DFT results

Calculations on the point defect Al_Hg (site 2 of 2) in trigonal MgHgCdTe3 [P3m1, no. 156] (1 in 6) with r²SCAN yield a lattice parameter along the a axis of 4.635 Å, a unit-cell parameter c of 22.45 Å, a ⟨dNN⟩ (dopant site, 4-fold coordination) of 2.647 Å and an atomic volume change ΔΩ/Ω0 of -0.164 %. Calculations on monoclinic V2CdCl6 [C2/m, no. 12] with r²SCAN+rVV10 (remark: not the ground state) yield a lattice parameter along the a axis of 13.20 Å, a b lattice parameter of 3.678 Å and a unit-cell parameter c of 8.621 Å.